When the scandium iridium silicide ScIr2Si2 [Pbcm, #57] is calculated with r²SCAN, the theoretical density is 10.81 g/cm^3, the E_hull (compound itself excluded from the hull) is 78 meV per atom, the E_coh per atom is 6.50 eV per atom and the Fermi-level density of states is 0.30 per eV per atom. When the niobium manganese phosphide NbMnP [P-62m, #189] is calculated with r²SCAN, the theoretical density is 7.28 g/cm^3, the E_coh per atom is 5.18 eV per atom and the Fermi-level density of states is 0.436 per eV per atom. When AgPbAuO2 [C2/c] is calculated with r²SCAN+rVV10, the theoretical density is 10.43 g/cm^3, the E_hull (compound itself excluded from the hull) is 47 meV per atom and the E_coh per atom is 3.77 eV per atom. When NaBiFe2O5 [P4/mmm] is calculated with r²SCAN+rVV10, the theoretical density is 6.26 g/cm^3 and the E_coh per atom is 4.70 eV per atom.